Simulation summary

## thallium magnesium chloride Tl<sub>2</sub>MgCl<sub>4</sub> (Cmce)
r²SCAN results
volume: 28.0 Å³ per atom

## BeHgSi<sub>2</sub>As<sub>4</sub> (I-4)
HSE results
computed least direct gap: 1.85 eV
computed band gap with spin-orbit coupling: 1.56 eV

## Ba-Mg-Ag compound BaMg<sub>4</sub>Ag (Pmma), (101) surface
r²SCAN results
work function: 2.82 eV

## niobium chromium carbide Nb<sub>2</sub>Cr<sub>2</sub>C<sub>3</sub> (C2/m)
r²SCAN results
width of the hyperbolic range of photon energy: 0.00 eV
chroma C*: 3
lightness L*: 77
redness a*: 0.00
yellowness b*: 3
least plasma energy over polarisations: 2.59 eV

## chalcopyrite cadmium silicon arsenide
Boltzmann equation in the hybrid HSE06 results
share of the lattice thermal conductivity that is tunnelling between modes at 300 K by the Boltzmann equation in HSE06: 1.00 %
ratio of the best direction's lattice thermal conductivity to the worst's at 300 K by the Boltzmann equation in HSE06: 1.11
lattice thermal conductivity in its worst direction at 300 K by the Boltzmann equation in HSE06: 7.84 W/(m K)
mean width of the phonons, as a share of their frequency, at 300 K by the Boltzmann equation in HSE06: 0.90 %
mean lattice thermal conductivity in HSE06 at 300 K: 8.4 W/(m K)

## cesium tin oxide Cs<sub>2</sub>SnO<sub>2</sub> (P-1)
HSE06 with spin-orbit coupling, on the junction's k-mesh results
computed band gap of the junction's crystal, with spin-orbit coupling: 2.30 eV

## CaNiSi<sub>2</sub>O<sub>6</sub> clinopyroxene
r²SCAN+U results
remark: without scattering by spins
lattice thermal conductivity along a at 300 K by the Boltzmann equation in r2SCAN+U: 6.86 W/(m K)
lattice thermal conductivity along b at 300 K by the Boltzmann equation in r2SCAN+U: 5.97 W/(m K)
lattice thermal conductivity along c at 300 K by the Boltzmann equation in r2SCAN+U: 10.32 W/(m K)
lattice thermal conductivity in its best direction at 300 K by the Boltzmann equation in r2SCAN+U: 10.50 W/(m K)
mean lattice thermal conductivity with one isotope of each element at 300 K by the Boltzmann equation in r2SCAN+U: 7.84 W/(m K)

## MgZrO<sub>3</sub> (magnesium zirconate) (R3c)
r²SCANh results
computed band gap: 6.26 eV